First-principles data

With DFT-PBEsol, we obtain for Y incorporated on the Ta sublattice (YTa) in trigonal Ba$_{3}$SrTa$_{2}$O$_{9}$ (space group P$\bar{3}$m1) (1 in 4) a ΔE$_{sub}$ of 4.86 eV.
With DFT-r2SCAN, we obtain for Zr incorporated on the Hf sublattice (Zr$_{Hf}$) in trigonal HfNb$_{3}$V$_{2}$N$_{6}$ (space group P3m1) (1 in 4) (remark: doubtful) a ΔE$_{sub}$ of -0.01 eV.
Calculations on In incorporated on the Nb sublattice (InNb) (site 1 of 2) in monoclinic Nb$_{6}$C$_{5}$ (space group C2/m) (1 in 18) with MACE-MPA-0 (machine-learned potential) yield a ΔE$_{sub}$ of 4.15 eV.
With PET-OMAD-S (machine-learned potential), we obtain for Ta incorporated on the Zr sublattice (TaZr) in L12 zirconium trialuminide (space group Pm$\bar{3}$m) (1 in 8) a ΔE$_{sub}$ of 1.35 eV.
With DFT-HSE06, we obtain for Fe substituting for Ni in Zr3CoNiSi3 (space group Amm2) (1 in 6) a ΔE$_{sub}$ of 1.75 eV.
Calculations on Al substituting for Si (site 4 of 6) in Si6Ge5Sn (space group Pm) (1 in 24) with SevenNet-0 (machine-learned potential) yield a ΔE$_{sub}$ of 0.20 eV.
Calculations on Al incorporated on the In sublattice (AlIn) (next to 4 S) in rhombohedral ordered In$_{3}$Se$_{1.5}$S$_{2.5}$ (space group R3m) (1 in 12) with PET-OMat-S (machine-learned potential) yield a ΔE$_{sub}$ of -0.69 eV.
Calculations on Ge incorporated on the Ga sublattice (GeGa) (site 2 of 6) in a sheet of Ga$_{6}$Te$_{5}$Se (1 in 18) with DFT-HSE06 (remark: doubtful: it includes the strain energy of another functional's geometry) yield a ΔE$_{sub}$ of 1.58 eV.